Calculated properties

formula & symmetry & system & functional & remark & Fermi contact hyperfine constant of ⁷⁵As [MHz] & axial component T of the As-75 hyperfine tensor (A∥ = a$_{iso}$ + 2T) [MHz] \\
\hline
zinc-blende gallium arsenide & F$\bar{4}$3m & complex formed by the Ga vacancy and an O-for-As substitution, charge -1, spin 1/2, about Cs symmetry, nucleus: As with 4 Ga at 2.45 to 2.50 Å, 4.17 Å from the atom with the most spin, mean of 2 alike & r²SCAN on HSE06 geometries & the isotropic part lacks core polarization; in a test radical the isotropic part was over 25% off the all-electron value & 24.5 & 15.7 \\
α-quartz silica & P3$_2$21 & As-for-Si substitution, charge 0, spin 1/2, about C2 symmetry, nucleus: As with 4 O at 1.74 to 1.82 Å, part of the defect and with the most spin & HSE06 hybrid DFT & this charge is never the stable one; the isotropic part lacks core polarization; in a test radical the isotropic part was over 25% off the all-electron value & 4088 & 86.7 \\